Computed values

At the GGA-PBEsol level, the band of the rock of CH3 bonded to Ga (the lower in wavenumber of 2 such; 2 modes per cell) at the reacting site after the step Hf-O-H* + GaMe3 → Hf-O-GaMe2* + CH4 (earlier: HfCl4 binds at O-H and loses Cl as HCl, then H2O replaces the grafted group's Cl with OH, releasing HCl (three times)) on hydroxylated α-cristobalite SiO$_2$(101) (single silanols, 4.9 OH/nm²) (A$_{cell}$ = 1.6 nm²) (remark: not checked against measurements; the product may have lower forms; rough, from few k-points) shows an IR intensity per cell summed over both in-plane directions of 200 km/mol.